1. orthorhombic ZnIn2O4 (zinc indium oxide) (space group Pnma, No. 62): DFT-r2SCAN lattice vibrational free energy at 50 K 59 meV per atom, lattice vibrational free energy at 100 K 57 meV per atom, lattice vibrational free energy at 200 K 46 meV per atom, lattice vibrational free energy at 298 K 27 meV per atom, lattice vibrational free energy at 600 K -68 meV per atom, lattice vibrational free energy at 1000 K -251 meV per atom
2. monoclinic Ca3RuO6 (calcium ruthenium oxide) (space group P21/c, No. 14): DFT-r2SCAN lattice vibrational free energy at 50 K 60 meV per atom, lattice vibrational free energy at 100 K 58 meV per atom, lattice vibrational free energy at 200 K 49 meV per atom, lattice vibrational free energy at 298 K 32 meV per atom, lattice vibrational free energy at 600 K -59 meV per atom, lattice vibrational free energy at 1000 K -235 meV per atom
3. trigonal GeS (space group P3m1, No. 156): r2SCAN+rVV10 lattice vibrational free energy at 50 K 34 meV per atom, lattice vibrational free energy at 100 K 30 meV per atom, lattice vibrational free energy at 200 K 10 meV per atom, lattice vibrational free energy at 298 K -20 meV per atom, lattice vibrational free energy at 600 K -155 meV per atom, lattice vibrational free energy at 1000 K -391 meV per atom
4. Gd7LuO12 (space group I212121): DFT-r2SCAN lattice vibrational free energy at 50 K 54 meV per atom, lattice vibrational free energy at 100 K 52 meV per atom, lattice vibrational free energy at 200 K 40 meV per atom, lattice vibrational free energy at 298 K 20 meV per atom, lattice vibrational free energy at 600 K -79 meV per atom, lattice vibrational free energy at 1000 K -269 meV per atom
5. orthorhombic AgRhGeS4 (space group Imma, No. 74): DFT-r2SCAN lattice vibrational free energy at 50 K 43 meV per atom, lattice vibrational free energy at 100 K 40 meV per atom, lattice vibrational free energy at 200 K 26 meV per atom, lattice vibrational free energy at 298 K 3 meV per atom, lattice vibrational free energy at 600 K -110 meV per atom, lattice vibrational free energy at 1000 K -318 meV per atom
6. α-MoO3 (space group Pnma): r2SCAN+rVV10 lattice vibrational free energy at 50 K 77 meV per atom, lattice vibrational free energy at 100 K 75 meV per atom, lattice vibrational free energy at 200 K 66 meV per atom, lattice vibrational free energy at 298 K 51 meV per atom, lattice vibrational free energy at 600 K -32 meV per atom, lattice vibrational free energy at 1000 K -195 meV per atom
7. He (space group Fm-3m): r2SCAN+rVV10 lattice vibrational free energy at 50 K -17 meV per atom, lattice vibrational free energy at 100 K -52 meV per atom, lattice vibrational free energy at 200 K -140 meV per atom, lattice vibrational free energy at 298 K -239 meV per atom, lattice vibrational free energy at 600 K -590 meV per atom, lattice vibrational free energy at 1000 K -1115 meV per atom
8. tetragonal Na5Eu4Si4O16F (space group I-4, No. 82): DFT-r2SCAN lattice vibrational free energy at 50 K 69 meV per atom, lattice vibrational free energy at 100 K 67 meV per atom, lattice vibrational free energy at 200 K 56 meV per atom, lattice vibrational free energy at 298 K 37 meV per atom, lattice vibrational free energy at 600 K -55 meV per atom, lattice vibrational free energy at 1000 K -233 meV per atom
9. hexagonal Th-Cu compound ThCu2 (space group P6/mmm, No. 191): DFT-r2SCAN lattice vibrational free energy at 50 K 21 meV per atom, lattice vibrational free energy at 100 K 14 meV per atom, lattice vibrational free energy at 200 K -12 meV per atom, lattice vibrational free energy at 298 K -50 meV per atom, lattice vibrational free energy at 600 K -211 meV per atom, lattice vibrational free energy at 1000 K -485 meV per atom
10. trigonal CsSb(PO4)2 (space group P-3, No. 147): DFT-r2SCAN lattice vibrational free energy at 50 K 88 meV per atom, lattice vibrational free energy at 100 K 85 meV per atom, lattice vibrational free energy at 200 K 75 meV per atom, lattice vibrational free energy at 298 K 59 meV per atom, lattice vibrational free energy at 600 K -23 meV per atom, lattice vibrational free energy at 1000 K -184 meV per atom
11. monoclinic Ca2HfSnO6 (calcium hafnium tin oxide) (space group P21/c, No. 14): DFT-r2SCAN lattice vibrational free energy at 50 K 62 meV per atom, lattice vibrational free energy at 100 K 60 meV per atom, lattice vibrational free energy at 200 K 51 meV per atom, lattice vibrational free energy at 298 K 34 meV per atom, lattice vibrational free energy at 600 K -56 meV per atom, lattice vibrational free energy at 1000 K -230 meV per atom
12. beta-Lu2Si2O7: DFT-r2SCAN lattice vibrational free energy at 50 K 83 meV per atom, lattice vibrational free energy at 100 K 82 meV per atom, lattice vibrational free energy at 200 K 73 meV per atom, lattice vibrational free energy at 298 K 59 meV per atom, lattice vibrational free energy at 600 K -19 meV per atom, lattice vibrational free energy at 1000 K -176 meV per atom
13. huntite-type LaFe3(BO3)4: r2SCAN+U lattice vibrational free energy at 50 K 96 meV per atom, lattice vibrational free energy at 100 K 95 meV per atom, lattice vibrational free energy at 200 K 88 meV per atom, lattice vibrational free energy at 298 K 76 meV per atom, lattice vibrational free energy at 600 K 5 meV per atom, lattice vibrational free energy at 1000 K -138 meV per atom
14. tetragonal Hf2TiPt4Sb4 (hafnium titanium platinum antimonide) (space group I-42m, No. 121): DFT-r2SCAN lattice vibrational free energy at 50 K 26 meV per atom, lattice vibrational free energy at 100 K 21 meV per atom, lattice vibrational free energy at 200 K 0.0 meV per atom, lattice vibrational free energy at 298 K -33 meV per atom, lattice vibrational free energy at 600 K -178 meV per atom, lattice vibrational free energy at 1000 K -430 meV per atom
15. tetragonal Ni-Ir compound Ni8Ir (space group I4/mmm, No. 139): DFT-r2SCAN lattice vibrational free energy at 50 K 37 meV per atom, lattice vibrational free energy at 100 K 35 meV per atom, lattice vibrational free energy at 200 K 21 meV per atom, lattice vibrational free energy at 298 K -4 meV per atom, lattice vibrational free energy at 600 K -120 meV per atom, lattice vibrational free energy at 1000 K -334 meV per atom
16. ZnMnF6 (space group R-3): r2SCAN+U lattice vibrational free energy at 50 K 58 meV per atom, lattice vibrational free energy at 100 K 57 meV per atom, lattice vibrational free energy at 200 K 46 meV per atom, lattice vibrational free energy at 298 K 28 meV per atom, lattice vibrational free energy at 600 K -67 meV per atom, lattice vibrational free energy at 1000 K -249 meV per atom
17. triplite (Mn2(PO4)F): r2SCAN+U lattice vibrational free energy at 50 K 76 meV per atom, lattice vibrational free energy at 100 K 74 meV per atom, lattice vibrational free energy at 200 K 65 meV per atom, lattice vibrational free energy at 298 K 48 meV per atom, lattice vibrational free energy at 600 K -39 meV per atom, lattice vibrational free energy at 1000 K -207 meV per atom
18. cubic Er4Ir7Ge6 (erbium iridium germanide) (space group Im-3m, No. 229): DFT-r2SCAN lattice vibrational free energy at 50 K 27 meV per atom, lattice vibrational free energy at 100 K 23 meV per atom, lattice vibrational free energy at 200 K 2 meV per atom, lattice vibrational free energy at 298 K -30 meV per atom, lattice vibrational free energy at 600 K -171 meV per atom, lattice vibrational free energy at 1000 K -419 meV per atom
19. Rb2NiF4 (space group I4/mmm): r2SCAN+U lattice vibrational free energy at 50 K 37 meV per atom, lattice vibrational free energy at 100 K 34 meV per atom, lattice vibrational free energy at 200 K 17 meV per atom, lattice vibrational free energy at 298 K -9 meV per atom, lattice vibrational free energy at 600 K -133 meV per atom, lattice vibrational free energy at 1000 K -356 meV per atom
20. Ti2Ni2SnSb (space group I-42d): DFT-r2SCAN lattice vibrational free energy at 50 K 34 meV per atom, lattice vibrational free energy at 100 K 31 meV per atom, lattice vibrational free energy at 200 K 16 meV per atom, lattice vibrational free energy at 298 K -11 meV per atom, lattice vibrational free energy at 600 K -134 meV per atom, lattice vibrational free energy at 1000 K -358 meV per atom
21. monoclinic KNaV2O6 (potassium sodium vanadium oxide) (space group C2/c, No. 15): DFT-r2SCAN lattice vibrational free energy at 50 K 68 meV per atom, lattice vibrational free energy at 100 K 66 meV per atom, lattice vibrational free energy at 200 K 54 meV per atom, lattice vibrational free energy at 298 K 34 meV per atom, lattice vibrational free energy at 600 K -61 meV per atom, lattice vibrational free energy at 1000 K -243 meV per atom
22. monoclinic MnCr2Se3S (space group Cm, No. 8): DFT-r2SCAN lattice vibrational free energy at 50 K 34 meV per atom, lattice vibrational free energy at 100 K 31 meV per atom, lattice vibrational free energy at 200 K 15 meV per atom, lattice vibrational free energy at 298 K -13 meV per atom, lattice vibrational free energy at 600 K -138 meV per atom, lattice vibrational free energy at 1000 K -364 meV per atom
23. monoclinic Sr2FeNbO6 (strontium iron niobium oxide) (space group P21/c, No. 14): r2SCAN+U lattice vibrational free energy at 50 K 58 meV per atom, lattice vibrational free energy at 100 K 56 meV per atom, lattice vibrational free energy at 200 K 45 meV per atom, lattice vibrational free energy at 298 K 26 meV per atom, lattice vibrational free energy at 600 K -71 meV per atom, lattice vibrational free energy at 1000 K -255 meV per atom
24. Cs3MgH5 (space group I4/mcm): DFT-r2SCAN lattice vibrational free energy at 50 K 78 meV per atom, lattice vibrational free energy at 100 K 72 meV per atom, lattice vibrational free energy at 200 K 53 meV per atom, lattice vibrational free energy at 298 K 27 meV per atom, lattice vibrational free energy at 600 K -87 meV per atom, lattice vibrational free energy at 1000 K -289 meV per atom
25. trigonal Ba3CaRu2O9 (barium calcium ruthenium oxide) (space group P-3m1, No. 164): DFT-r2SCAN lattice vibrational free energy at 50 K 57 meV per atom, lattice vibrational free energy at 100 K 54 meV per atom, lattice vibrational free energy at 200 K 43 meV per atom, lattice vibrational free energy at 298 K 22 meV per atom, lattice vibrational free energy at 600 K -77 meV per atom, lattice vibrational free energy at 1000 K -266 meV per atom
26. orthorhombic Mg5(BO3)3F (space group Pnma, No. 62): DFT-r2SCAN lattice vibrational free energy at 50 K 97 meV per atom, lattice vibrational free energy at 100 K 97 meV per atom, lattice vibrational free energy at 200 K 92 meV per atom, lattice vibrational free energy at 298 K 82 meV per atom, lattice vibrational free energy at 600 K 20 meV per atom, lattice vibrational free energy at 1000 K -112 meV per atom
27. monoclinic PbCdOCl2 (space group P21/c, No. 14): DFT-r2SCAN lattice vibrational free energy at 50 K 31 meV per atom, lattice vibrational free energy at 100 K 25 meV per atom, lattice vibrational free energy at 200 K 1 meV per atom, lattice vibrational free energy at 298 K -33 meV per atom, lattice vibrational free energy at 600 K -180 meV per atom, lattice vibrational free energy at 1000 K -434 meV per atom
28. CuB2O4 (space group I-42d): DFT-r2SCAN lattice vibrational free energy at 50 K 116 meV per atom, lattice vibrational free energy at 100 K 116 meV per atom, lattice vibrational free energy at 200 K 112 meV per atom, lattice vibrational free energy at 298 K 104 meV per atom, lattice vibrational free energy at 600 K 53 meV per atom, lattice vibrational free energy at 1000 K -62 meV per atom
29. monoclinic K(H3PO4)(H2PO4) (space group P21/c, No. 14): DFT-r2SCAN lattice vibrational free energy at 50 K 151 meV per atom, lattice vibrational free energy at 100 K 149 meV per atom, lattice vibrational free energy at 200 K 141 meV per atom, lattice vibrational free energy at 298 K 127 meV per atom, lattice vibrational free energy at 600 K 61 meV per atom, lattice vibrational free energy at 1000 K -70 meV per atom
30. orthorhombic Ca-Sn compound CaSn (space group Cmcm, No. 63): DFT-r2SCAN lattice vibrational free energy at 50 K 22 meV per atom, lattice vibrational free energy at 100 K 17 meV per atom, lattice vibrational free energy at 200 K -8 meV per atom, lattice vibrational free energy at 298 K -45 meV per atom, lattice vibrational free energy at 600 K -200 meV per atom, lattice vibrational free energy at 1000 K -467 meV per atom
31. trigonal MgBe2As2 (magnesium beryllium arsenide) (space group P-3m1, No. 164): DFT-r2SCAN lattice vibrational free energy at 50 K 50 meV per atom, lattice vibrational free energy at 100 K 48 meV per atom, lattice vibrational free energy at 200 K 36 meV per atom, lattice vibrational free energy at 298 K 15 meV per atom, lattice vibrational free energy at 600 K -88 meV per atom, lattice vibrational free energy at 1000 K -283 meV per atom
32. tetragonal LaAuO (lanthanum gold oxide) (space group P4/nmm, No. 129): DFT-r2SCAN lattice vibrational free energy at 50 K 32 meV per atom, lattice vibrational free energy at 100 K 25 meV per atom, lattice vibrational free energy at 200 K 0.0 meV per atom, lattice vibrational free energy at 298 K -36 meV per atom, lattice vibrational free energy at 600 K -186 meV per atom, lattice vibrational free energy at 1000 K -445 meV per atom